{"compound": "Cu2In3Ga3P4S4", "space_group": "I222", "method": "DFT-HSE06", "remark": "doubtful: it includes the strain energy of another functional's geometry", "ΔE_mix vs. P-4m2 CuIn3P2S2 and P-4m2 CuGa3P2S2 [meV/atom]": 7.328}